First-principles data

With r²SCAN, we obtain for Hf2Pd4Pt9 in P63/mcm a formation energy of -0.59 eV/atom.

Calculations on LaO6SbTi in P2/m with r²SCAN yield a shear modulus of 47 GPa and a Young's modulus of 126 GPa.

With r²SCAN, we obtain for OOs2Ti4 in Fd-3m a shear modulus of 101 GPa and a Young's modulus of 263 GPa.

With r²SCAN+rVV10, we obtain for K4MnNb2Te8 in P-1 a largest atomic moment of 4.27 μB, a magnetisation of 0.00 T and a lead of parallel spins over the best other order of -2 meV per magnetic atom.

Calculations on BaSnO2 in C2/c with r²SCAN yield a density of 6.23 g/cm³, an energy above competing phases of 146 meV/atom and a cohesive energy of 4.86 eV/atom.

Calculations on Cl4HIn5O6 in P2_1/m with G0W0 from r²SCAN (with r²SCAN's spin-orbit coupling added) yield a calculated least direct gap by G0W0 with spin-orbit coupling of 4.55 eV and a calculated excess of the least direct gap over the band gap by G0W0 with spin-orbit coupling of 0.27 eV.

Calculations on GeMg19S14Se6 in I4/m with r²SCAN+rVV10 yield a calculated band gap of 2.41 eV.

Calculations on Cl6LiNaTi in R-3 with r²SCAN+rVV10 yield a density of 2.41 g/cm³, an energy above competing phases of 23 meV/atom and a cohesive energy of 3.71 eV/atom.

With r²SCAN, we obtain for Co4AlSi3 in Im-3m a shear modulus of 119 GPa and a Young's modulus of 306 GPa.

With r²SCAN, we obtain for Fe7SiZr4 in R-3m a formation energy of -0.30 eV/atom.

Calculations on Al2CuLiS4 in P2_1 with r²SCAN yield an electrons' distance to the next band at their edge of 0.21 eV, a holes' least distance to the next band, among the states near their edge of 0.05 eV, a hole mass in the lightest direction of 1.37 mₑ, a hole mass in the heaviest direction of 12.93 mₑ, a distance from the holes' edge to the other spin's of 0.00 eV and a holes' distance to the next band at their edge of 0.20 eV.

Calculations on Lu3Ag3Sb4 in P63mc (no spin) with r²SCAN yield a volume of 25.4 Å³/atom.

With r²SCAN+rVV10, we obtain for Ca4Sn3Te7 in R-3m a shear modulus of 28 GPa and a Young's modulus of 69 GPa.

Calculations on the (110) surface of Ac2Pd6Si in Pmmn with LDA yield a surface energy of 1.24 J/m2.

Calculations on GaTeTi in P4/nmm with r²SCAN yield a shear modulus of 59 GPa and a Young's modulus of 142 GPa.

With r²SCAN, we obtain for B2ErNi2 in C2/c a formation energy of -0.62 eV/atom.

With PBEsol, we obtain for Ge3U5 in I4/mcm a net magnetic moment of 0.00 μB/atom.

Experiment gives Pt2Si (I4/mmm) a formation enthalpy of -213 kJ/mol, or -0.737 eV/atom (298 K). Calculations on alpha-Pt2Si with r²SCAN yield a formation energy of -0.77 eV/atom.

Calculations on AuInTh in F-43m (elements: metals) with r²SCAN yield an energy of the cheapest swap of two unlike atoms of 1.85 eV.

Calculations on O7Pb2Ta2 in Cmc2_1 with r²SCAN+rVV10 yield a net magnetic moment of 0.00 μB/atom.

Calculations on Ca3VO4 in Pm-3m with r²SCAN+U yield a net magnetic moment of 0.00 μB/atom.

Calculations on the neutral V_Se defect in Hg2Se3Zn in Cc (Se-rich) with r²SCAN+rVV10 yield a formation energy of 1.65 eV.

With r²SCAN+U, we obtain for Co8WO4(SO4)7 in Cmm2 a calculated band gap of 3.46 eV.

Calculations on H2O2Zn3 in P-4m2 with r²SCAN yield a bulk modulus of 32 GPa.

Calculations on AsFeO4 in P3_121 with HSE06 yield a calculated band gap of 4.48 eV.

Calculations on Bi3In in I-42d with r²SCAN+rVV10 yield a density of 9.82 g/cm³, an energy above competing phases of 124 meV/atom, a cohesive energy of 2.45 eV/atom and a states at Fermi level of 0.62 per eV per atom.

Calculations on B2O4Zn in R-3 with r²SCAN yield a net magnetic moment of 0.00 μB/atom.

Calculations on Mg6Ti9N16 in R-3m with r²SCAN yield a density of 4.27 g/cm³, an energy above competing phases of 19 meV/atom and a cohesive energy of 5.74 eV/atom.

With r²SCAN, we obtain for CaCu4La in Imm2 a volume of 19.1 Å³/atom.

With r²SCAN+rVV10, we obtain for Br6ThTl2 in P2_1/c a volume of 35.6 Å³/atom.

With r²SCAN+rVV10, we obtain for C3HfSc3 in I4_132 (remark: the magnetic order is undecided) a largest atomic moment of 0.06 μB, a magnetisation of 0.11 T and a size of the spin polarisation at Fermi level of 2 %.

With the study of adsorption in HSE06+D4 (starting from r²SCAN's structures), we obtain for the (111) surface of V3Cr3C in Fd-3m an adsorption energy of OH by HSE06+D4 of -2.49 eV, an adsorption energy of Cl by HSE06+D4 of -2.99 eV and an adsorption energy of Cl less that of OH by HSE06+D4 of -0.50 eV.